Calculated properties

Formula, Symmetry, System, Theory, Result
V5B2Si T2 phase, -, uniaxial strain ∥ [100]: +2.4%, PET-OMat-S (machine-learned potential), "energy relative to the unstrained cell 8.091 meV/atom; uniaxial stress, positive in tension 9.624 GPa"
La3NbO7, Cmcm, +1.2% uniaxial strain along [100], PET-MAD-S 1.6 (machine-learned potential), "energy relative to the unstrained cell 1.047 meV/atom; uniaxial stress, positive in tension 1.934 GPa"
cubic perovskite BaZrO3, -, (001) in-plane biaxial strain of -1.5%, rigid-ion Morse (force field), "energy relative to the unstrained cell 9.318 meV/atom; mean in-plane stress, positive in tension -7.006 GPa"
PdSn, Pnma, (010) in-plane biaxial strain of -0.5%, MACE-MPA-0 (machine-learned potential), "energy relative to the unstrained cell 0.145 meV/atom; mean in-plane stress, positive in tension -0.235 GPa"
Ta2VN3, P-6, "[1-100] axis strained by +1.6%, remaining dimensions unchanged", DFT (PBEsol), "energy relative to the unstrained cell 4.218 meV/atom; uniaxial stress, positive in tension 8.055 GPa"
zinc-blende GeC, F-43m, +3.6% uniaxial strain along [111], DFT (PBE), "energy relative to the unstrained cell 18.93 meV/atom; uniaxial stress, positive in tension 13.43 GPa"
ordered Hf0.25Zr0.75O2, Pmm2, (100) in-plane biaxial strain of +2.4%, PET-OMat-S (machine-learned potential), "energy relative to the unstrained cell 9.643 meV/atom; mean in-plane stress, positive in tension 5.113 GPa"
CoAg2Cu5, P3m1, "-2.25% uniaxial strain along [1-100], other dimensions held", PET-OMat-S (machine-learned potential), "energy relative to the unstrained cell 4.279 meV/atom; uniaxial stress, positive in tension -4.708 GPa"
HgZnSTe, P3m1, "(0001) plane strained biaxially by +1.5%, remaining dimensions unchanged", PET-OMat-S (machine-learned potential), "energy relative to the unstrained cell 4.060 meV/atom; mean in-plane stress, positive in tension 1.470 GPa"
Ge2Sb2SeTe4, Cm, (001) in-plane biaxial strain of -1.6%, DFT (PBEsol), "energy relative to the unstrained cell 5.534 meV/atom; mean in-plane stress, positive in tension -1.871 GPa"
thortveitite-type Mn2V2O7, -, "[100] axis strained by +3%, remaining dimensions unchanged", SevenNet-0 (machine-learned potential), "energy relative to the unstrained cell 3.441 meV/atom; uniaxial stress, positive in tension 2.642 GPa"
Hf2Ge, I4/mcm, (001) in-plane biaxial strain of -1%, MACE-MPA-0 (machine-learned potential), "energy relative to the unstrained cell 3.440 meV/atom; mean in-plane stress, positive in tension -2.864 GPa"
HfRhGe, P-62m, +1.5% biaxial strain in the (0001) plane, PET-OMAD-S (machine-learned potential), "energy relative to the unstrained cell 4.896 meV/atom; mean in-plane stress, positive in tension 3.115 GPa"
ordered In0.25Ga0.75N, Pm, uniaxial strain ∥ [010]: +1%, PET-OMAD-S (machine-learned potential), "energy relative to the unstrained cell 0.876 meV/atom; uniaxial stress, positive in tension 2.248 GPa"
ordered Sc0.25Al0.75N, Pm-3m, uniaxial strain ∥ [110]: +3%, DFT-LDA, "energy relative to the unstrained cell 11.76 meV/atom; uniaxial stress, positive in tension 13.62 GPa"
ordered Zr0.5Ti0.5O2, Cmmm, "+0.75% shear, axes [100] and [001]", DFT (PBE), energy relative to the unstrained cell 0.248 meV/atom; shear stress 0.961 GPa
MgCNi3, Pm-3m, (001) in-plane biaxial strain of -2.4%, SevenNet-0 (machine-learned potential), "energy relative to the unstrained cell 7.967 meV/atom; mean in-plane stress, positive in tension -5.107 GPa"
MnFePtNi5, P4/mmm, (100) in-plane biaxial strain of -2%, PET-OMat-S (machine-learned potential), "energy relative to the unstrained cell 5.781 meV/atom; mean in-plane stress, positive in tension -4.676 GPa"
h-BN, P63/mmc, uniaxial strain ∥ [1-100]: +0.5%, DFT-LDA, "energy relative to the unstrained cell 0.592 meV/atom; uniaxial stress, positive in tension 4.446 GPa"
GaBP2, R3m, (0001) in-plane biaxial strain of -2%, PET-OMAD-S (machine-learned potential), "energy relative to the unstrained cell 8.779 meV/atom; mean in-plane stress, positive in tension -4.752 GPa"
B20 RhSn, -, uniaxial strain ∥ [110]: +1%, DFT-LDA, "energy relative to the unstrained cell 0.848 meV/atom; uniaxial stress, positive in tension 1.696 GPa"
ordered Si0.5Ge0.5O2, I41md, uniaxial strain ∥ [001]: -2%, PET-MAD-S 1.6 (machine-learned potential), "energy relative to the unstrained cell 5.958 meV/atom; uniaxial stress, positive in tension -11.37 GPa"
InSc3O6, Cm, (010) in-plane biaxial strain of +3.6%, DFT (PBE), "energy relative to the unstrained cell 27.41 meV/atom; mean in-plane stress, positive in tension 9.585 GPa"
Ga3AlN4, P3m1, +3% biaxial strain in the (0001) plane, GFN1-xTB (tight binding), "energy relative to the unstrained cell 14.26 meV/atom; mean in-plane stress, positive in tension 5.621 GPa"
vacancy-ordered double perovskite Cs2SnCl6, Fm-3m, (110) in-plane biaxial strain of -1%, DFT (PBE), "energy relative to the unstrained cell 0.349 meV/atom; mean in-plane stress, positive in tension -0.163 GPa"
rhombohedral Sb, R-3m, "+3.6% biaxial strain in the (0001) plane, other dimensions held", DFT (PBE), "energy relative to the unstrained cell 26.85 meV/atom; mean in-plane stress, positive in tension 3.499 GPa"
Hf3CrC2N2, P4mm, (001) in-plane biaxial strain of +1%, PET-OMat-S (machine-learned potential), "energy relative to the unstrained cell 3.678 meV/atom; mean in-plane stress, positive in tension 4.941 GPa"
Sn2GeSiO8, Pm, -3% biaxial strain in the (001) plane, rigid-ion Morse (force field), "energy relative to the unstrained cell 23.22 meV/atom; mean in-plane stress, positive in tension -12.28 GPa"
NaLiNb2O6, R3, (11-20) in-plane biaxial strain of +3%, PET-OMat-S (machine-learned potential), "energy relative to the unstrained cell 6.628 meV/atom; mean in-plane stress, positive in tension 2.257 GPa"
WMoS3Se, P3m1, uniaxial strain ∥ [0001]: -1.2%, PET-OMat-S+D3(BJ) (machine-learned potential), "energy relative to the unstrained cell 0.486 meV/atom; uniaxial stress, positive in tension -0.762 GPa"
Sc3In2Al3N8, C2/m, "+2.25% shear, axes [100] and [010]", DFT (PBEsol), energy relative to the unstrained cell 2.834 meV/atom; shear stress 3.818 GPa
Zr2Ni, I4/mcm, (001) in-plane biaxial strain of -1.2%, PET-OMat-S (machine-learned potential), "energy relative to the unstrained cell 2.795 meV/atom; mean in-plane stress, positive in tension -2.024 GPa"